Calculated properties

polar orthorhombic (Pca21) Hf0.5Zr0.5O2 with Zn on 3.12% of the cation sites and compensating vacancies on 1.56% of the O sites (clamped to the polar phase's (111) plane at 0% biaxial strain, in its own lowest orientation, one quasi-random Zr16Hf15ZnO63 cell) was studied in r²SCAN+rVV10, where its Q_Bader(Zn), mean equals 1.37 e, its Q_Bader(Hf), mean equals 2.73 e, its Q_Bader(Zr), mean equals 2.69 e and its Q_Bader(O), mean equals -1.35 e.
h-BN-like ZnO with 33.3% Mn substitution on the cation sublattice, layers constrained to be planar (cell and ions relaxed to zero stress, single Zn32Mn16O48 SQS cell) was studied in r²SCAN+rVV10, where its Q_Bader(Zn), mean equals 1.30 e, its Q_Bader(Mn), mean equals 1.46 e and its Q_Bader(O), mean equals -1.35 e.
Within r²SCAN+rVV10, rock salt Zn0.67Mg0.33O with Se on 4.17% of the anion sites (stress-free, one quasi-random Zn32Mg16O46Se2 cell) is found to have a Q_Bader(Zn), mean of 1.29 e, a Q_Bader(Mg), mean of 1.75 e, a Q_Bader(O), mean of -1.47 e and a Q_Bader(Se), mean of -0.87 e.
Within r²SCAN+rVV10, zinc blende Zn0.67Mg0.33O with S on 2.08% of the anion sites (stress-free, one quasi-random Zn32Mg16O47S cell) is found to have a Q_Bader(Zn), mean of 1.26 e, a Q_Bader(Mg), mean of 1.73 e, a Q_Bader(O), mean of -1.42 e and a Q_Bader(S), mean of -1.01 e.
Na-doped ZnO in the planar-constrained layered hexagonal phase (4.17% cation substitution, compensating vacancies at 2.08% of O sites) (cell and ions relaxed to zero stress, single Zn46Na2O47 SQS cell) was studied in r²SCAN+rVV10, where its Q_Bader(Zn), mean equals 1.30 e, its Q_Bader(Na), mean equals 0.85 e and its Q_Bader(O), mean equals -1.31 e.